- Ba2CaSn3O9 in P-3m1, No. 164, with the lattice vectors of Ba2CaTi3O9: DFT-HSE06 calculated minimum direct energy gap 4.672 eV
- ordered GaTe0.75S0.25 in P3m1, No. 156, ε_biax = -3% in the (0001) plane: PET-OMat-S+D3(BJ) (machine-learned potential) V/N 26.6 Å3/atom
- FeCoB in Cm, No. 8, -0.8% strain applied along the [010] axis: DFT-PBEsol magnetization M 0.93 μB/atom
- IrSi in F-43m, No. 216, 12 GPa: RPBE D(E) averaged from about 0.2 eV below to about 0.2 eV above E_F 0.357 states/eV per atom, average Fermi velocity 8.711 10⁵ m/s
- ordered AlP0.2As0.8 in Cm, No. 8: r2SCAN+D4 (remark: doubtful) electron effective mass m* 0.32 m0
- ordered Hg0.25Zn0.75S0.75Se0.25 in P3m1, No. 156: DFT-r2SCAN (remark: without LO-TO splitting) highest-frequency Γ mode without LO–TO splitting 336 cm-1
- Sn2GeSeTe2 in P-3m1, No. 164, ε_biax = -0.5% in the (10-10) plane: DFT-PBE lattice parameter c 10.60 Å, density 6.178 g/cc, mean nearest-neighbor separation 3.018 Å, shortest Sn–X distance (X in the first shell) 3.025 Å, d_max from Sn to its first coordination shell 3.167 Å, strain along the (10-10) plane normal 0.381 %
- B2 NiMn in Pm-3m, No. 221, 20 GPa: DFT-PBE calculated energy band gap 0.00 eV [expt.: NiMn (L1_0, P4/mmm) at ambient pressure: band gap = 0 eV (a metal, no gap)]
- IrCo in R-3m, No. 166: r2SCAN+rVV10 (remark: not the ground state) D(E) averaged from about 0.2 eV below to about 0.2 eV above E_F 1.138 states/eV per atom, average Fermi velocity 3.986 10⁵ m/s, spin polarisation in the vicinity of the Fermi level -48.05 %, largest atomic spin magnetic moment 2.105 μB
- FeIrPdNi in Pmmm, No. 47: DFT-PBE density 12.84 g/cc, mean nearest-neighbor separation 2.620 Å, cell parameter a 3.594 Å, unit cell dimension b 3.814 Å, lattice parameter c 3.900 Å, ⟨d⟩ from the Ir site to its 12 NNs 2.666 Å
- NbTi3Si4 in Pmmm, No. 47: DFT-PBEsol D(E) averaged from about 0.2 eV below to about 0.2 eV above E_F 0.586 states/eV per atom
- CoCu in Pmm2, +1.5% biaxial strain in the (001) plane: MEAM (force field) ΔE vs. the undeformed cell 4.030 meV/atom, average in-plane stress (σ_xx + σ_yy)/2 (tensile > 0) 4.420 GPa